B2GP-PLYP-D3(BJ)//ωB97X-D3(BJ) gives the gas-phase ion-pair formation e⁻ + TiCpCl3 → TiCl3⁻ + Cp⁺ + e⁻ (remark: not checked against measurements) a 0 K thermochemical limit for the reaction of 9.71 eV. r2SCAN+rVV10 predicts that AlMe3 adsorbed on amorphous HfO2 with 6.7 OH per nm² (coverage 0.84 per nm², intact) (remark: one small patch, and a learned potential made the glass; a bond of the surface opens) has a Bader charge on the adsorbate (net, positive for electron loss) of 0.09 e and a VL shift upon adsorption of 0.55 eV. RPBE//rev-vdW-DF2 predicts that NH₂* on Mo(110) (1.12 nm² cell) has an adlayer formation energy per adsorbate at 0.9/nm², with gaseous NH₃ and H₂ as reference states of -0.73 eV, an adlayer formation energy per adsorbate at 3.6/nm², with gaseous NH₃ and H₂ as reference states of -0.71 eV, an adlayer formation energy per adsorbate at 5.3/nm², with gaseous NH₃ and H₂ as reference states of -0.70 eV, an adlayer formation energy per adsorbate at 7.1/nm², with gaseous NH₃ and H₂ as reference states of -0.68 eV, an adlayer formation energy per adsorbate at 8.0/nm², with gaseous NH₃ and H₂ as reference states of -0.58 eV and an adlayer formation energy per adsorbate at 8.9/nm², with gaseous NH₃ and H₂ as reference states of -0.49 eV. r2SCAN (VASP) gives As on C's site at the quadruple Shockley stacking fault (4,4) on (0001) in SiC (P63mc) (4H polytype, Zhdanov numbers counted towards the Si face, charge +1) (remark: not checked against measurements; uncertain by about 0.01 eV from the potential step across the fault) an energy change on moving the guest from a bulk cubic site on its lower-energy side of the polar fault to the site nearest the fault plane (negative if bound) of 0.129 eV and an energy change on moving the guest from a bulk cubic site on its lower-energy side of the polar fault to the lowest-energy site near the fault (negative if bound) of 0.106 eV.